{"compound": "Int2 (AlCl2(H2O)-PH2 + HF, Al–P cleavage, AlP cluster model, aq.)", "system": "3 further explicit waters, etchant at 1 mol/L, a path on which the metal first binds the new group; at this point: with the bond whole and a new group other than water on the metal", "method": "ωB97M-V/SMD//B3LYP-D4", "Wiberg index of the scissile Al–P bond to the leaving group": 0.43, "IAO charge on the central Al atom [e]": 1.13, "leaving-phosphorus IAO charge [e]": 0.22, "Wiberg index of the Al–F bond just formed": 0.46}